Computed values

| Formula | Space group | Case | Theory | Result |
|---|---|---|---|---|
| FeTi2Ga2 | P4/mbm | -1.5% biaxial strain in the (001) plane | PET-OMat-S (machine-learned potential) | energy relative to the unstrained cell 3.064 meV/atom; mean in-plane stress, positive in tension -2.289 GPa |
| Mg2Rh3Pt | R-3m, rhombohedral | under 2.5 GPa | TASK | density of states within about 0.2 eV of the Fermi level 0.539 states/eV per atom |
| Mn2Zn3Al3 | Pmmm, orthorhombic | - | PET-OMat-S (machine-learned potential) | bulk modulus 96 GPa |
| Ti4C2TeSe | P-6m2 | - | N12 | volume 14 Å³ per atom |